With DFT-r2SCAN, we obtain for CoAl2Ga2 (space group C2/m, no. 12) a mean first-shell distance at the Ga site of 2.708 angstrom. Calculations on Ga6NPAs4 (space group Pm, no. 6) with DFT-r2SCAN yield a mean first-shell distance at the Ga site of 2.340 angstrom.